Calculated properties

amorphous InGaZnO4 (cooled at 3 K/ps), nearest metal to an H on metal at an O vacancy holding one H (charge -1; with two electrons trapped on metals)
functional: LAK ΔSCF on r²SCAN geometries
remark: not checked against measurements; a learned potential made the glass; without the cell's charged background, about 0.2 eV higher per unit of positive charge; most sites may ionize in a larger cell; most sites are probably less stable than at charge +1
In 3d core-level shift (CLS) averaged over 5 In sites and referenced to the mean In binding energy in the defect-free film: -0.17 eV
min. ΔBE(In 3d) (5 In sites, vs. mean In BE of the defect-free film): -0.57 eV
In 3d BE shift vs. the defect-free film's In mean (highest of 5 sites occupied by In): 0.23 eV

gaseous Co(CO)2(NO)(CNMe), name: dicarbonyl(methyl isocyanide)(nitrosyl)cobalt
functional: ωB97M-V//ωB97X-D3(BJ)
remark: spin-contaminated
Co 3d contribution to the orbital occupied by the extra electron at the optimized anion geometry: 46 %
N 2p contribution to the orbital occupied by the extra electron at the optimized anion geometry: 18 %
C 2p contribution to the orbital occupied by the extra electron at the optimized anion geometry: 15 %
O 2p contribution to the orbital occupied by the extra electron at the optimized anion geometry: 12 %
C 2s contribution to the orbital occupied by the extra electron at the optimized anion geometry: 4 %
contribution from outside the free atoms' occupied shells to the extra electron's orbital in the optimised anion: 5 %

adsorbed atomic O on Si-terminated IrSi(011) (cell with b < a < c)
functional: r²SCAN+rVV10//rev-vdW-DF2
remark: the same calculation in rev-vdW-DF2 missed its lab check
formation energy w.r.t. H2O(g) + H2(g): 0.15 eV

two-Si-backed N dangling-bond trap near Si3N4 on polar-face GaN, 2.4 Å into the amorphous Si3N4 from interface 2, the N face, (000-1), of GaN against Si3N4, total charge 0, reaction: N• + H2 → N-H + H
functional: LC-ωPBE + transition-state theory with a kT/h prefactor
remark: one path at one site in one model; the released atom ends up bonded, not free; not checked against measurements
decadic logarithm of the forward rate constant in 1/s, corrected for zero-point energy, at 125 °C: 1.7
decadic logarithm of the forward rate constant in 1/s, corrected for zero-point energy, at 400 °C: 6.5

uncovered (111) face of rhodium, F atom (bonded to 2 Rh of the surface) of reacted ClF3 (split into Cl (on Rh) and 3 × F (on Rh)), surface coverage 1.01 nm⁻²
functional: r²SCAN ΔSCF on r²SCAN+rVV10 geometries
remark: not checked against measurements; other products may be lower
chemical shift ΔEb of the F 1s photoelectron line against its mean position for the different Cl-bonded F atoms in ClF3 vapour, on adding the substrate's work function before adsorption: -5.58 eV
initial-state part of the F 1s shift (relative to F bonded to Cl in gaseous ClF3, the mean over its unlike such atoms, after adding the adsorbate-free surface's work function): -1.94 eV
final-state (screening) part of the F 1s shift (relative to F bonded to Cl in gaseous ClF3, the mean over its unlike such atoms, after adding the adsorbate-free surface's work function): -3.64 eV

pristine wurtzite ZnO(10-10), reaction ZnCl2* + en(g) → ZnCl2(en)* (en = ethylenediamine) at a top Zn atom (originally bonded to 3 O), surface area of 1.34 nm² per cell
functional: HSE06-D3(BJ)//r²SCAN+rVV10
remark: not checked against measurements; a state may be metastable
ligand-uptake reaction energy: -2.09 eV

bare (100) face of TiN, reaction Ru(chd)(CO)3 → Ru(chd)(CO)2* + CO* (Ru(chd)(CO)3 = tricarbonyl(1,3-cyclohexadiene)ruthenium) at a full inhibitor layer of butylphosphonic acid (bound by BuPO3H2 → PC4H10O3* + ½ H2; 5.6 per nm²), A = 1.78 nm² per cell
functional: r²SCAN+rVV10
remark: not checked against measurements; a surface atom is drawn up, over an unknown barrier; from a constrained structure, not a true saddle; its electronic state is in doubt
ΔETS (vs. separated reactants): 8.39 eV
ETS − EIS, with the adsorbed state as initial state (IS): 8.75 eV
ΔETS = ETS(with inhibitor) − ETS(without inhibitor), best site on each surface: 9.31 eV

beta-Ga2O3 [C2/m], Cu_Ga center, charge 0, spin 1, on the Ga site with 6 O at a mean 2.00 Å, about Cs symmetry, nucleus: O with 2 Ga at 1.84 to 1.94 Å and 1 Cu at 1.97 Å, 1.97 Å from the atom with the most spin, mean of 2 alike
functional: HSE
¹⁷O isotropic hyperfine coupling constant: -31.0 MHz
anisotropic ¹⁷O hyperfine coupling constant b (A∥ = a + 2b): -15.2 MHz
electric quadrupole interaction constant eQV_zz/h of O-17: 6.19 MHz
asymmetry parameter of the electric-field-gradient (EFG) tensor: 0.40
N↑ − N↓ in the atom's Voronoi cell: 0.173 electrons
s-projected spin magnetization within the atom's PAW sphere: 0.009 electrons

Hf0.5Zr0.5O2 in the tetragonal P42/nmc structure with Sr replacing 3.12% of the cations, charge-balanced by vacancies on 1.56% of the O sites, coherent with the (001) plane of the polar phase at -2% biaxial strain, in its own most stable orientation, one SQS supercell (Zr16Hf15SrO63)
functional: r²SCAN+rVV10
crystal density: 8.169 g/cm3
ω_eff of the polar phonons: 193 1/cm

polar orthorhombic (Pca21) ZrO2 with Gd on 6.25% of the cation sites and compensating vacancies on 1.56% of the O sites, (001) film at -3% biaxial strain, one quasi-random Zr30Gd2O63 cell, uniform polarization reversal with oxygen crossing the cation planes, through Pbcm
functional: r²SCAN+rVV10
remark: this method missed its lab check; real films switch at far lower fields
theoretical intrinsic coercivity from the steepest slope of the polarization-reversal path, forward: 17.7 MV/cm
Ec,int from the path's maximum slope, backward direction: 14.6 MV/cm

gas-phase dissociation YMe2 → YMe + CH3
functional: ωB97M-V//ωB97X-D3(BJ)
remark: not checked against measurements
bond dissociation energy (BDE) at 0 K: 2.33 eV

tetragonal (P42/nmc) ZrO2 co-doped with La on 3.12% and Al on 3.12% of the cation sites, with compensating vacancies on 1.56% of the O sites, zero external stress, random alloy modelled by one Zr30LaAlO63 SQS
functional: r²SCAN+rVV10
mean La charge state from Bader partitioning, positive for electron loss: 2.15 e
mean Zr charge state from Bader partitioning, positive for electron loss: 2.69 e
mean Al charge state from Bader partitioning, positive for electron loss: 2.58 e
mean O charge state from Bader partitioning, positive for electron loss: -1.36 e